Computed values

CaCu8P4 (I4/m) / r2SCAN / field gradient Vzz (Ca): 0.17 ×10²¹ V/m² / field gradient's asymmetry (Ca): 0.00 / quadrupole coupling size (Ca): 0.163 MHz / highest NQR line (Ca): 0.035 MHz / field gradient Vzz (P): 1.33 ×10²¹ V/m² / field gradient's asymmetry (P): 0.43
Y$_{3}$PtGa$_{3}$Sn$_{2}$ (P$\bar{6}$2m) / r2SCAN / field gradient Vzz (Y): 1.19 ×10²¹ V/m² / field gradient's asymmetry (Y): 0.74 / field gradient Vzz (Ga): -6.51 ×10²¹ V/m² / field gradient's asymmetry (Ga): 0.24 / quadrupole coupling size (Ga): 26.9 MHz / highest NQR line (Ga): 13.6 MHz
K$_{6}$Po$_{2}$O (P$\bar{3}$m1) / r²SCAN+rVV10 / field gradient Vzz (O): 3.03 ×10²¹ V/m² / field gradient's asymmetry (O): 0.00 / quadrupole coupling size (O): 1.87 MHz / highest NQR line (O): 0.562 MHz
cerium cobalt boride (CeCo3B2) (#191) / r2SCAN / field gradient Vzz (Co): -1.71 ×10²¹ V/m² / field gradient's asymmetry (Co): 0.14 / quadrupole coupling size (Co): 17.4 MHz / highest NQR line (Co): 3.72 MHz / field gradient Vzz (B): -0.06 ×10²¹ V/m² / field gradient's asymmetry (B): 0.94